Simulation summary

r2SCAN+D3(BJ) predicts that MoS3SeV (Pm) has a volume of 18.2 Å³/atom.

mBJ gives Be substituting for Bi in rhombohedral BiFeO3 (R3c) (1 in 8) a net spin moment of the cell of 1 μB and a largest spin moment on one atom of 4.002 μB.

MS1 predicts that InSn3(11-20) surface (P-6m2) (9.9 Å slab) (remark: doubtful: the k-mesh, or the interpolation on it, may be too coarse) has a density of states within about 0.2 eV of the Fermi level of 0.470 states/eV per atom.

r2SCAN predicts that N(O) in HHoO (F-43m) (N doping level: 25%) has a net spin moment of the cell of 17 μB and a largest spin moment on one atom of 3.966 μB.

r2SCAN predicts that Ag4Au4Pd(110) surface (I4/mmm) (12.2 Å slab) has a surface energy of 1.08 J/m2.

r2SCAN+SOC predicts that Pd3PtW2(110) surface (Pmm2) (9.0 Å slab) (remark: doubtful: it includes the strain energy of another functional's geometry) has a surface energy of 2.12 J/m2.

MS-B86bl gives Al substituting for Sn (site 2 of 2) in Sn3Sb2Se6 (P-31m) (1 in 9) (remark: doubtful: it includes the strain energy of another functional's geometry) a substitution energy of 0.07 eV.

r2SCAN+D3(BJ)-ATM predicts that a free-standing 2D crystal of BrOSc (Pmmn) (2-layer) has an electron affinity of 3.87 eV.

LDA predicts that P(S) (site 2 of 3) in Al2Ga6S3Se5 (P3m1) (site fraction 1/9) (remark: doubtful: it includes the strain energy of another functional's geometry) has a substitution energy of 1.93 eV.

mBEEF gives AuCu2In4 (C2/m) a density of states within about 0.2 eV of the Fermi level of 0.360 states/eV per atom.

SevenNet-0 (machine-learned potential) gives Ca3Cu2O5 (Immm) a volume of 12.5 Å³/atom.

optB88-vdW gives V(Nb)^× (15-fold site) in CNb6P2 (C2/m) (27-atom simulation cell) a density of states within about 0.4 eV of the Fermi level of 0.463 states/eV per atom.

PBEsol predicts that P(i)^× in BGa3P4 (Amm2) (32-atom simulation cell, with respect to the elemental phases) has a formation energy of 0.88 eV.

r2SCAN+SOC predicts that Ga substituting for Al in MgLaPt4Al2 (R-3m) (1 in 8) (remark: doubtful: it includes the strain energy of another functional's geometry) has a substitution energy of 0.69 eV.

PBEsol predicts that AlBTa(001) surface (Cmcm) (7.7 Å slab) has a computed band gap of 0.00 eV.

r2SCAN gives Ca4InSb(101) surface (P4/mmm) (4.3 Å slab) a mean distance to the nearest neighbour of 3.191 Å, a distance between the film's outermost nuclei of 2.214 Å and a shortest distance between two atoms of 3.137 Å.